- gaseous Rh(OH)3, name: trihydroxorhodium: binary-encounter-Bethe (BEB) theory on G0W0 levels//ωB97X-D3(BJ) (remark: not checked against measurements) total ionization cross section at an incident electron energy of 70 eV 12.1 Å², total ionization cross section at an incident electron energy of 100 eV 12.3 Å², total ionization cross section at an incident electron energy of 200 eV 10.4 Å², total ionization cross section at an incident electron energy of 500 eV 6.50 Å², total ionization cross section at an incident electron energy of 1000 eV 4.03 Å²
- gaseous IrOI, name: iodooxoiridium: binary-encounter-Bethe (BEB) theory on G0W0 levels//ωB97X-D3(BJ) (remark: not checked against measurements; a ground state's spin is unsure; spin-contaminated) total ionization cross section at an incident electron energy of 70 eV 12.7 Å², total ionization cross section at an incident electron energy of 100 eV 12.2 Å², total ionization cross section at an incident electron energy of 200 eV 9.65 Å², total ionization cross section at an incident electron energy of 500 eV 5.67 Å², total ionization cross section at an incident electron energy of 1000 eV 3.44 Å²